First-principles data

- HfZrNi6 (P-6m2), -1.5% biaxial strain in the (10-10) plane: PW91 density of states within about 0.2 eV of the Fermi level 0.253 states/eV per atom